Computed values

## B1 Cu1 S1 Se1 (Cc), +1.6% biaxial strain parallel to (100)
DFT-PBEsol results
harmonic mean of the directional hole effective masses: 0.366 m0
median of the optical transition energies: 4.762 eV
strain energy Es: 5.364 meV atom⁻¹
average in-plane stress (tensile positive): 3.571 GPa

## Al2 Ga1 In3 P1 Sb5 (Cm)
DFT (r2SCAN) results
harmonic mean of the directional hole effective masses: 0.115 m0
median of the optical transition energies: 3.464 eV